Computed values

With TASK, we obtain for Zn interstitial near the amorphous HfO2/amorphous InGaZn4O7 interface (3.9 Å into the amorphous InGaZn4O7 from interface 2, bonded to 4 O at charge +2) (remark: one site in one model; shallow levels aren't counted; the defect moves or rebonds away from this site) a charge state stable throughout the band gap of amorphous InGaZn4O7 of 2 e.
Calculations on F interstitial near the amorphous Al2O3/amorphous InGaZn4O7 interface (z = 5.3 Å into a-Al2O3 (z = 0 at interface 1), nearest bonded atoms 2 Al at q = +1 and 1 Al at q = -1) with TASK (remark: one site in one model; shallow levels aren't counted; its depth differs with its charge) yield a charge state stable throughout the band gap of amorphous InGaZn4O7 of -1 e.